DFT results

AuIn2Ni2 (space group P4/mbm, tetragonal), In-site Zn, site fraction 1/12; r2SCAN meta-GGA; substitutional energy 0.3 eV
As2CsNaPt (space group Cmcm, orthorhombic); DFT (PBEsol) (remark: without LO-TO splitting); top zone-centre optical mode 290 1/cm
Cu2Ti (10-10) surface (space group P63/mmc, hexagonal), 12.5 Å thick; PET-OMat-S (machine-learned potential); surface energy per unit area 1.7 J m⁻²
Hg3MgS6Zn2 (space group Cm, monoclinic), S-site As (next to 2 Hg and 2 Zn), site fraction 1/18; r2SCAN meta-GGA; calculated widest DOS gap near the Fermi level EF 0.604 eV; calculated highest occupied to lowest unoccupied eigenvalue gap 0.000 eV
BaAu2SnS4 (space group I222); SevenNet-l3i5 (machine-learned potential); enthalpy of formation -0.7 eV/atom
PbSn2SSe2 (space group I4/mmm), (110) surface, 11.8 Å film; HSE06 hybrid DFT; ionization potential 4.2 eV
Al5As3GaP3 (space group Pmm2, orthorhombic), neutral Al-site vacancy (site 1 of 5), 24-atom supercell; DFT (PBEsol); mean outward NN displacement Δr around the defect -0.179 Å; maximum host-atom displacement 0.187 Å
Y2Rh3Sn5 (space group P21); r2SCAN meta-GGA; a-axis length 4.410 Å; unit-cell parameter b 7.229 Å; cell parameter along the c axis 13.37 Å